DFT results

Crystal & Symmetry & Case & Functional & Remark & Result \\
\hline
CaPdAs & Pnma & - & r²SCAN & - & Pd–As nearest-neighbor distance 2.40 angstrom; Ca–As nearest-neighbor distance 3.01 angstrom \\
As4 Be1 Cd1 Sn2 & #82 & Al at the Sn position ($\mathrm{Al_{Sn}}$), Wyckoff position 2d (0, 0.5, 0.75), growth conditions most favorable for the defect & r2SCAN+rVV10 with HSE06 band edges & - & formation energy E$_f$ of the defect with charge 0 for a Fermi level at the top of the valence band 0.53 eV; formation energy E$_f$ of the defect with charge -1 for a Fermi level at the top of the valence band 0.55 eV \\
Hf1 Pd4 Sb4 Ti2 (001) surface & #121 & outermost layer a half layer of Pd, subsurface Sb and, on the other side, outermost layer a half layer of Pd, subsurface HfSb$_2$ & r²SCAN & - & average surface energy 1.36 J/m²; mean tensile surface stress averaged over in-plane directions 1.4 N/m \\
weberite-type Pr$_3$NbO$_7$ (001) surface & - & outermost layer Pr$_2$O$_3$, subsurface 2 O and, on the other side, outermost layer 2 O, subsurface PrNb & r²SCAN & - & average surface energy 1.24 J/m²; occupied surface-state energy relative to the VBM 0.49 eV; mean tensile surface stress averaged over in-plane directions -0.8 N/m \\
α-FeP4 & P21/c & (010) surface, ending in 2 P over Fe, 2 P, 2 P, Fe, 2 P, 2 P and Fe & r²SCAN & - & bulk CBM minus lowest unoccupied surface-state energy 0.48 eV; direction-averaged surface stress (tensile positive) 0.9 N/m \\
Ir1 Mg1 Ni1 (001) surface & #74 & outermost layer 2 Ni, subsurface Mg & r²SCAN & - & work function 4.32 eV \\
barium zincate (0001) surface & #152 & outermost layer a half layer of Ba, subsurface O, from the bulk band edges & HSE06 & - & electron affinity (EA) 1.08 eV \\
Se4 V1 (11$\bar{1}$) surface & #15 & outermost layer 2 Se, subsurface Se & r2SCAN+rVV10 & - & direction-averaged surface stress (tensile positive) 0.0 N/m \\
monoclinic hafnium oxide & - & S-Li pair ($\mathrm{S_{O}}$–$\mathrm{Li_{i}}$) & HSE06 & S_O–Li_i(+5) may not be converged; a level of S_O–Li_i may be missing & total magnetisation (charge state +5) 0 Bohr magnetons \\
Mo2 O4 Zn1 (111) surface & #227 & outermost layer a half layer of Mo, subsurface Zn, from the bulk band edges & r2SCAN+U & - & electron affinity (EA) 1.43 eV \\
H8 Mn1 N4 Na2 (100) surface & #14 & outermost layer 2 H, subsurface a half layer of H, a half layer of N, N, a half layer of H and NaMn, from the bulk band edges & HSE06 & - & electron affinity (EA) 1.75 eV \\
Ca$_2$Ga$_{1.286}$Al$_{0.714}$O$_5$ & #46 & configurationally random alloy & r²SCAN & - & cell volume per atom 11.8 Å3/atom \\
Al1 Cd1 Sb1 Te1 & #160 & vacancy on the Te sublattice ($\mathrm{V_{Te}}$), under the most favorable growth conditions for the defect & r2SCAN+rVV10 with HSE06 band edges & further charges may be stable & E$_{form}$ (E$_F$ at midgap) 1.44 eV \\
Ag1 Cu2 P1 Se4 (110) surface & #121 & outermost layer AgPSe$_2$, subsurface Se and, on the other side, outermost layer Se, subsurface 2 Cu & r²SCAN & - & average surface energy 0.38 J/m²; mean tensile surface stress averaged over in-plane directions 0.9 N/m \\
Co1 Ga1 La3 S7 (10$\bar{1}$0) surface & #173 & outermost layer S, subsurface S and La & r²SCAN & - & E$_{surf}$ 0.79 J/m² \\
B6 Mn1 O18 Sr6 Y1 (3$\bar{1}$0) surface & #2 & outermost layer 2 O, subsurface O, from the bulk band edges & r2SCAN+U & - & electron affinity (EA) 3.56 eV \\
monoclinic zirconia & - & Mg-Sr pair ($\mathrm{Mg_{Zr}}$–$\mathrm{Sr_{Zr}}$) & HSE06 & the host may rearrange around Mg_Zr–Sr_Zr(-2) & (-2/-4) defect level above the top of the valence band 2.23 eV; (-2/-4) defect level below the bottom of the conduction band 2.98 eV \\
Cs1 O8 P2 Sb1 & #147 & Cl at the O position ($\mathrm{Cl_{O}}$), Wyckoff position 2d (1/3, 2/3, 0.15), most favorable growth conditions for the defect & r2SCAN with HSE06 band edges & - & formation energy E$_f$ of the defect with charge +1 for a Fermi level at the top of the valence band -1.42 eV; formation energy E$_f$ of the defect with charge -1 for a Fermi level at the top of the valence band 5.30 eV \\
marcasite-type cobalt diarsenide (001) surface & - & outermost layer CoAs$_2$, subsurface CoAs$_2$ & r²SCAN & - & E$_{surf}$ 1.48 J/m² \\
Bi2 Mg4 O9 (0001) surface & #165 & outermost layer Mg, subsurface 3 O, from the bulk band edges & r²SCAN & - & ionization energy 6.09 eV \\
SiSe2 & I-42d & Al on Si's site & r2SCAN+rVV10 with HSE06 band edges & further charges may be stable & unpaired electron count at charge 0 1; unpaired electron count at charge -1 0.00 \\
zinc-blende InP & F-43m & P vacancy & DD-RSH-CAM & further charges may be stable & (+1/-1) defect level above the top of the valence band 1.14 eV; (+1/-1) defect level below the bottom of the conduction band 0.31 eV \\
Bi3FeO7 & P21 & - & r2SCAN+U & - & cell volume per atom 13.9 Å3/atom \\
Mo3Cr2MnB4 & Amm2 & (113) surface, ending in Cr over MoB2 & r²SCAN & - & work function 4.20 eV \\